Compound, System, Functional, Remark, ¹⁷O quadrupole coupling constant (C_Q) [MHz]
melt-quenched amorphous InGaZnO4 (quench rate 270 K/ps), "O atom (bonded to 2 In and 1 Ga; to 2 In, 1 Ga and 1 Zn without the defect; 3.62 Å from the defect) at interstitial H (charge -1; as a hydroxyl; nearest metals Zn at 2.5 Å, Ga at 2.8 Å, In at 2.9 Å, Zn at 3.0 Å and Ga at 3.1 Å)", HSE06 on r²SCAN geometries, "such values missed their lab check; a learned potential made the glass; metals trap two of the electrons, and in HSE06 such forms are almost never as stable as charge +1; includes a lasting rearrangement of the glass", -2.13